Calculated properties

Task: estimate the r2SCAN result for LuAl (Pm-3m) (uniaxial [001] strain of +0.8%) (remark: doubtful: the differences between the cells may be largely numerical noise or rounding).
Answer: lowest Γ-point phonon frequency excluding acoustic modes (imaginary reported as negative) 235.7 cm^-1

Task: estimate the PBEsol result for Na3InI2Cl4 (P-1) (+1% (001) biaxial strain).
Answer: lowest Γ-point phonon frequency excluding acoustic modes (imaginary reported as negative) 32.66 cm^-1

Q: What does PET-OMat-S (machine-learned potential) give for Ag3TaSSe3 (R3m)?
A: The lowest Γ-point phonon frequency excluding acoustic modes (imaginary reported as negative) is 40.12 cm^-1.

Q: What does PET-OMAD-S (machine-learned potential) give for V3WSi2 (Fmm2)?
A: The lowest Γ-point phonon frequency excluding acoustic modes (imaginary reported as negative) is 149.4 cm^-1.

Task: estimate the PBEsol result for CePdAs (P6_3/mmc).
Answer: lowest Γ-point phonon frequency excluding acoustic modes (imaginary reported as negative) 10.76 cm^-1

Q: What does r2SCAN give for MnCo2Ga3 (P4/mmm)?
A: The lowest Γ-point phonon frequency excluding acoustic modes (imaginary reported as negative) is 109.3 cm^-1.

Q: What does PBEsol give for tetragonal YC2 (I4/mmm) (-2% uniaxial strain along [110])?
A: The lowest Γ-point phonon frequency excluding acoustic modes (imaginary reported as negative) is 328.2 cm^-1.

Task: estimate the r2SCAN result for AgGaGeSeS3 (P1).
Answer: lowest Γ-point phonon frequency excluding acoustic modes (imaginary reported as negative) 51.31 cm^-1, ⟨ε∞⟩ 6.063 and long-wavelength refractive index n∞ averaged over polarisation directions 2.462

Q: What does PBEsol give for K2ZnS2 (Ibam)?
A: The lowest Γ-point phonon frequency excluding acoustic modes (imaginary reported as negative) is 87.08 cm^-1.

Q: What does PBEsol give for Ba2RhPd (R3m) (+0.75% uniaxial strain along [1-100])?
A: The lowest Γ-point phonon frequency excluding acoustic modes (imaginary reported as negative) is 50.04 cm^-1.

Task: estimate the PBEsol result for PtB2 (Pmmn).
Answer: lowest Γ-point phonon frequency excluding acoustic modes (imaginary reported as negative) 78.52 cm^-1

Task: estimate the PBEsol result for NiPtSb2 (P-3m1).
Answer: lowest Γ-point phonon frequency excluding acoustic modes (imaginary reported as negative) 83.43 cm^-1

Q: What does r2SCAN give for Sb2Se5 (C2/c)?
A: The lowest Γ-point phonon frequency excluding acoustic modes (imaginary reported as negative) is 25.95 cm^-1.

Q: What does PBEsol give for K2NaAgF6 (Fm-3m) (remark: doubtful: a missing or small moment may come from starting with too little spin, or none)?
A: The lowest Γ-point phonon frequency excluding acoustic modes (imaginary reported as negative) is -72.82 cm^-1.

Q: What does r2SCAN give for CsRbZnS (F-43m)?
A: The lowest Γ-point phonon frequency excluding acoustic modes (imaginary reported as negative) is 55.96 cm^-1, the ⟨ε∞⟩ is 5.619, the long-wavelength refractive index n∞ averaged over polarisation directions is 2.370 and the signed birefringence (nε − nω) is 0.000.

Q: What does r2SCAN give for Fr2RbH3 (I4/mmm) (-3% (100) biaxial strain)?
A: The lowest Γ-point phonon frequency excluding acoustic modes (imaginary reported as negative) is 20.26 cm^-1, the ⟨ε∞⟩ is 3.104 and the long-wavelength refractive index n∞ averaged over polarisation directions is 1.762.

Task: estimate the LDA result for TaRuNiAl (F-43m).
Answer: lowest Γ-point phonon frequency excluding acoustic modes (imaginary reported as negative) 149.4 cm^-1

Q: What does HSE06 give for alpha-Bi (uniaxial [1-100] strain of -1.5%)?
A: The lowest Γ-point phonon frequency excluding acoustic modes (imaginary reported as negative) is 92.94 cm^-1.

Q: What does PBEsol give for Ge2N2S (I4/mmm)?
A: The lowest Γ-point phonon frequency excluding acoustic modes (imaginary reported as negative) is -205.6 cm^-1.

Task: estimate the PBEsol result for In3AlAs4 (P3m1).
Answer: lowest Γ-point phonon frequency excluding acoustic modes (imaginary reported as negative) 35.34 cm^-1

Task: estimate the LDA result for cubic perovskite CaSnO3.
Answer: lowest Γ-point phonon frequency excluding acoustic modes (imaginary reported as negative) -152.4 cm^-1

Task: estimate the r2SCAN result for InGaPSb (Pmm2).
Answer: lowest Γ-point phonon frequency excluding acoustic modes (imaginary reported as negative) 61.65 cm^-1, lattice thermal conductivity at 300 K, averaged over x, y and z 19.01 W/mK and direction-averaged lattice contribution to the thermal conductivity at 300 K with every element isotopically pure 19.30 W/mK

Task: estimate the PBEsol result for Mg2Zn2S3Se (Pm) (+0.8% uniaxial strain along [010]).
Answer: lowest Γ-point phonon frequency excluding acoustic modes (imaginary reported as negative) 63.10 cm^-1, ⟨ε∞⟩ 5.258 and long-wavelength refractive index n∞ averaged over polarisation directions 2.293

Q: What does PBEsol+SOC give for CdPb2SeTe2 (I-4m2)?
A: The lowest Γ-point phonon frequency excluding acoustic modes (imaginary reported as negative) is -25.80 cm^-1.